Task: estimate the r2SCAN result for rhombohedral Sr2IrGe [No. 160] (on the lattice of Sr2NiGe).
Answer: mean distance to the nearest neighbour 2.833 Å and mean distance from the Ir site to its 3 nearest neighbours 2.438 Å

Q: What does r2SCAN give for CrB-type niobium monoboride (+4.5% biaxial strain in the (010) plane, other dimensions held)?
A: The mean distance to the nearest neighbour is 2.220 Å, the shortest distance from Nb to its first shell of neighbours is 2.482 Å and the longest distance from Nb to its first shell of neighbours is 2.586 Å.

Q: What does r2SCAN give for cubic NaSrAlH6 [No. 216] (+1.5% shear strain between [001] and [110])?
A: The mean distance to the nearest neighbour is 1.925 Å, the shortest distance from Na to its first shell of neighbours is 2.599 Å and the longest distance from Na to its first shell of neighbours is 2.634 Å.

Task: estimate the r2SCAN result for A15 V3Ge (+3.6% shear strain between [001] and [110]).
Answer: mean distance to the nearest neighbour 2.437 Å, shortest distance from V to its first shell of neighbours 2.366 Å and longest distance from V to its first shell of neighbours 2.994 Å

Task: estimate the PBEsol result for hexagonal plutonium trichloride (PuCl3) [No. 176] (+4.5% biaxial strain in the (0001) plane, other dimensions held).
Answer: mean distance to the nearest neighbour 2.848 Å, shortest distance from Pu to its first shell of neighbours 2.848 Å and longest distance from Pu to its first shell of neighbours 2.999 Å

Task: estimate the r2SCAN result for monoclinic La2Rh2Ag [No. 10] (+2.4% biaxial strain in the (001) plane, other dimensions held).
Answer: mean distance to the nearest neighbour 2.823 Å, shortest distance from La to its first shell of neighbours 2.920 Å and longest distance from La to its first shell of neighbours 2.920 Å

Q: What does r2SCAN give for orthorhombic ScNiC2 [No. 38] (on the lattice of LaNiC2)?
A: The mean distance to the nearest neighbour is 1.859 Å and the mean distance from the Sc site to its 14 nearest neighbours is 2.938 Å.

Task: estimate the r2SCAN result for cubic CsK2Bi [No. 225] (on the lattice of CsK2Sb).
Answer: mean distance to the nearest neighbour 3.744 Å and mean distance from the Bi site to its 8 nearest neighbours 3.744 Å

Q: What does r2SCAN give for orthorhombic ZnPt2In [No. 25] (on the lattice of MgPt2In)?
A: The mean distance to the nearest neighbour is 2.762 Å and the mean distance from the Zn site to its 12 nearest neighbours is 2.890 Å.

Q: What does r2SCAN give for cubic LuNi [No. 221] (on the lattice of ScNi)?
A: The mean distance to the nearest neighbour is 2.725 Å and the mean distance from the Lu site to its 8 nearest neighbours is 2.725 Å.

Q: What does r2SCAN give for SrGaAlS4 [P4/nbm] (on the lattice of BaGaAlS4)?
A: The mean distance to the nearest neighbour is 2.414 Å and the mean distance from the Sr site to its 8 nearest neighbours is 3.283 Å.

Q: What does r2SCAN give for orthorhombic ordered In0.75Al0.25As [No. 38] (on the lattice of In3AlP4)?
A: The mean distance to the nearest neighbour is 2.466 Å and the mean distance from the As site to its 4 nearest neighbours is 2.512 Å.

Q: What does r2SCAN give for BaCa2P2 [P-3m1] (+3% uniaxial strain along [11-20], other dimensions held)?
A: The mean distance to the nearest neighbour is 2.997 Å, the shortest distance from Ba to its first shell of neighbours is 3.418 Å and the longest distance from Ba to its first shell of neighbours is 3.482 Å.

Task: estimate the r2SCAN result for rhombohedral ordered In0.375Ga0.625As [No. 160] (on the lattice of In3Ga5P8).
Answer: mean distance to the nearest neighbour 2.398 Å and mean distance from the As site to its 4 nearest neighbours 2.439 Å

Task: estimate the HSE06+D3 result for monoclinic Al2Se2ClBr [No. 8] (on the lattice of Al2Te2ClBr).
Answer: mean distance to the nearest neighbour 2.257 Å and mean distance from the Se site to its 3 nearest neighbours 2.463 Å

Task: estimate the r2SCAN result for In4SnO8 [C2/m] (-2.4% uniaxial strain along [001], other dimensions held).
Answer: mean distance to the nearest neighbour 2.039 Å, shortest distance from Sn to its first shell of neighbours 1.993 Å and longest distance from Sn to its first shell of neighbours 2.125 Å

Q: What does r2SCAN give for orthorhombic SrPb3Se4 [No. 65] (on the lattice of SrPb3S4)?
A: The mean distance to the nearest neighbour is 2.997 Å and the mean distance from the Se site to its 6 nearest neighbours is 2.999 Å.

Q: What does r2SCAN give for tetragonal Pb3ZnS4 [No. 123] (on the lattice of Pb3SnS4)?
A: The mean distance to the nearest neighbour is 2.640 Å and the mean distance from the Zn site to its 6 nearest neighbours is 2.773 Å.

Task: estimate the HSE06 result for monoclinic hafnium molybdate [No. 15] (+2% biaxial strain in the (001) plane, other dimensions held).
Answer: mean distance to the nearest neighbour 1.825 Å, shortest distance from Hf to its first shell of neighbours 2.153 Å and longest distance from Hf to its first shell of neighbours 2.361 Å

Task: estimate the r2SCAN result for tetragonal Hf2RhPt3 [No. 99] (on the lattice of Hf2RhAu3).
Answer: mean distance to the nearest neighbour 2.803 Å and mean distance from the Pt site to its 10 nearest neighbours 2.884 Å

Task: estimate the r2SCAN result for monoclinic NiAuBi3 [No. 11] (+4.5% shear strain between [010] and [001]).
Answer: mean distance to the nearest neighbour 2.736 Å, shortest distance from Ni to its first shell of neighbours 2.600 Å and longest distance from Ni to its first shell of neighbours 2.861 Å

Task: estimate the HSE06 result for tetragonal CdHgZn2S4 [No. 111] (+1.8% shear strain between [110] and [001]).
Answer: mean distance to the nearest neighbour 2.408 Å, shortest distance from S to its first shell of neighbours 2.364 Å and longest distance from S to its first shell of neighbours 2.548 Å

Task: estimate the PBEsol result for monoclinic AlCo3Pt2 [No. 10] (on the lattice of FeCo3Pt2).
Answer: mean distance to the nearest neighbour 2.535 Å and mean distance from the Al site to its 12 nearest neighbours 2.569 Å

Task: estimate the r2SCAN result for orthorhombic SrAgAsO4 [No. 63] (on the lattice of CaAgAsO4).
Answer: mean distance to the nearest neighbour 1.859 Å and mean distance from the Sr site to its 6 nearest neighbours 2.404 Å